compound	system	theory	remark	result
TaCl5 adsorbed on bare AlN(10-10)	coverage 1.08 per nm², reacted: split into TaCl4 (on Al and N) and Cl (on Al), 1 Ta-Cl bond opened	HSE06-D3//r2SCAN+rVV10	not checked against measurements; other products may be lower	E_ads for reactive adsorption from the gas phase (negative if exothermic) -6.56 eV
a-Ga2O3	O atom (bonded to 3 Ga at 1.82 to 2.09 Å) (the lower in coupling of 2 such), defect-free, melt-quenched sample 6	r2SCAN meta-GGA	such values missed their lab check; a learned potential made the glass	C_Q(¹⁷O) 4.41 MHz; EFG asymmetry parameter η 0.52